DFT results

- unsupported 6-cation-layer Hf<sub>0.5</sub>Zr<sub>0.5</sub>O<sub>2</sub> (001) slab cleaved from the tetragonal P42/nmc phase, hkl relative to a 3.6 Å × 3.6 Å × 5.2 Å cell, alternating Hf and Zr cation planes, each surface covered with 4 H<sub>2</sub>O per 26 Å² cell: one-shot HSE06 on r2SCAN+rVV10 orbitals and geometries (remark: not checked against measurements; it may have no barrier to the lower form; some molecules are loosely bound and turn easily; sensitive to the arrangement of H; only metastable; the k-mesh can miss a band edge) electron affinity from the bulk band edge for the surface with the higher vacuum level 2.26 eV, electron affinity χ of the lower-E<sub>vac</sub> face, referenced to the bulk conduction band minimum 2.18 eV